r2SCAN on HSE06 geometries predicts that S on N's site in wurtzite AlN (space group P63mc) (charge 0, spin 1/2, about Cs symmetry, nucleus: S with 4 Al at 2.21 to 2.31 Å, part of the defect, 2.31 Å from the atom with the most spin) (remark: the isotropic part lacks core polarization) has an A_iso(³³S) of -0.84 MHz and a dipolar part T of the ³³S hyperfine tensor (A∥ = A_iso + 2T) of 0.08 MHz.